Calculated properties

According to spin-polarised G0W0 from HSE06, ZnMnTi2O6 in R3 (start: HSE06) has an energy of the lowest unoccupied d state relative to the CBM (G0W0 on HSE06) of 0.00 eV.

According to spin-polarised G0W0 from HSE06, rock-salt MnO in Fm-3m (start: HSE06) has an energy of the lowest unoccupied d state relative to the CBM (G0W0 on HSE06) of 2.02 eV.

At the spin-polarised G0W0 from HSE06 level, AlVO3 in R-3 (start: HSE06) shows an energy of the lowest unoccupied d state relative to the CBM (G0W0 on HSE06) of 0.00 eV.